We ran rev-vdW-DF2 on the surface reaction CHCO_ads → CHC_ads + O_ads on single-crystal Cu(111) and found that its C-O distance in the transition state (breaking bond) is 1.82 Å, its magnitude of the transition state's imaginary frequency (rigid slab) is 488 cm-1, its net Bader charge on the adsorbate in the transition state is -1.26 e and its zero-point correction to the forward barrier is -0.08 eV. When the reaction cyclo[C(CH3)(O)CHCHCHCH]* → (MeCp)* + O* on Rh(111) is calculated with rev-vdW-DF2, the C-O distance in the transition state (breaking bond) is 1.93 Å, the magnitude of the transition state's imaginary frequency (rigid slab) is 350 cm-1, the net Bader charge on the adsorbate in the transition state is -0.66 e and the zero-point correction to the forward barrier is -0.04 eV.